orthorhombic Sr2Si (Pnma), (001) surface, ending in Sr over Si, from the bulk band edges / r2SCAN meta-GGA / E_vac − E_VBM: 2.42 eV
CBTS (BaCu2SnS4) (P3121, #152), Ba-on-Cu antisite, under the most favorable growth conditions for the defect / r²SCAN with HSE06 band edges / energy of defect formation with the Fermi level at the gap centre: 2.01 eV
(112)-oriented beta-strontium disilicide surface (I41/amd, #141), Si-terminated, with Sr beneath / r2SCAN meta-GGA / outward relaxation of surface Si atoms relative to the slab center: -0.06 Å
TiSn7O16 (Immm, #71), Ti monovacancy / r²SCAN with HSE06 band edges / donor level (+/0) above E_v: 1.32 eV / donor level (+/0) below E_c: 2.07 eV / transition level (0/3-) above E_v: 1.86 eV / transition level (0/3-) below E_c: 1.53 eV / transition level (3-/4-) above E_v: 2.24 eV / transition level (3-/4-) below E_c: 1.15 eV
magnesium telluromolybdate (MgMoTeO6) (P21212, #18), Cr on the Mg site / r²SCAN+rVV10 with HSE06 band edges (remark: further charges may be stable) / zero-phonon energy for electron capture at a centre of charge +3: 3.49 eV / relaxation energy E_rel (electron capture, initial charge +3): 0.97 eV / ⟨ħω⟩ (e⁻ capture, initial q = +3): 67 meV / classical barrier height E_b for radiationless electron capture at defect charge +3: 1.64 eV / free-to-bound emission peak (radiative electron capture, initial q = +3): 2.52 eV / luminescence band width at 300 K for capture of an electron by the defect with charge +3: 0.65 eV
platinum(II) sulfide (PtS) (P42/mmc, #131), Ni on the Pt site / HSE06 hybrid DFT / acceptor level (0/-) above E_v: 1.29 eV / acceptor level (0/-) below E_c: 0.37 eV
BaZrO3 (I4/mcm), interstitial O / HSE06 hybrid DFT (remark: further charges may be stable) / transition level (0/2-) above E_v: 2.62 eV / transition level (0/2-) below E_c: 2.08 eV
NaW2O5(AsO4) (P212121, #19), Na monovacancy, under the most favorable growth conditions for the defect / r²SCAN with HSE06 band edges / formation energy at the VBM for charge state +1: 2.31 eV / formation energy at the VBM for charge state -1: 3.27 eV
scheelite-type potassium pertechnetate (I41/a, #88), K self-interstitial / r²SCAN with HSE06 band edges (remark: further charges may be stable) / number of unpaired electrons per defect of charge +1: 0.00 / number of unpaired electrons per defect of charge 0: 1
Li2SnCl6 (P-31m, #162) / r²SCAN+rVV10 / calculated E_g (monolayer): 3.90 eV / calculated E_g (monolayer, with SOC): 3.89 eV
β-Ga2O3 (C2/m), S on O's site next to Sn on Ga's site / PBE0 (remark: S_O–Sn_Ga(+5) may not be converged) / transition level (5+/3+) above E_v: 1.16 eV
Rb2Ag4S3 (C2/m, #12), Sr on the Ag site, Wyck. 4i, x/a = 0.48, y/b = 0, z/c = 0.87 / HSE06 hybrid DFT / donor level (+/0) above E_v: 0.92 eV / donor level (+/0) below E_c: 0.02 eV
Ba2MnS3 (Pnma), (100) surface, ending in Ba over S (out of MnS), Ba, S, Mn (out of MnS) and S, from the bulk band edges / r²SCAN+rVV10 / E_vac − E_CBM: 0.61 eV
GeTeSe (P1, #1) / r²SCAN+rVV10 / calculated E_g (monolayer): 0.56 eV / calculated minimum vertical band gap of the free-standing layer: 0.62 eV / calculated E_g (monolayer, with SOC): 0.59 eV
GaRuSbO6 (P42nm), (100) surface, ending in 3 O over GaRuSb, from the bulk band edges / r2SCAN meta-GGA / E_vac − E_CBM: 6.16 eV
NbRhGe (F-43m), Ge vacancy / HSE06 hybrid DFT (remark: further charges may be stable) / double donor level (2+/+) above E_v: 0.68 eV / double donor level (2+/+) below E_c: 0.66 eV / donor level (+/0) above E_v: 0.84 eV / donor level (+/0) below E_c: 0.50 eV / acceptor level (0/-) above E_v: 0.98 eV / acceptor level (0/-) below E_c: 0.36 eV